| Crystal | System | Theory | net Bader charge of the adsorbate [e] | ΔΦ (after minus before adsorption) [eV] | Highest-frequency harmonic mode of the adsorbate [cm^-1] |
|---|---|---|---|---|---|
| CH3O adsorbed on the (10-15) face of ruthenium already covered with 1.8 cyclopentadienyl ligands per square nanometer | A = 1.69 nm² | rev-vdW-DF2 | -0.51 | -0.14 | 2980 |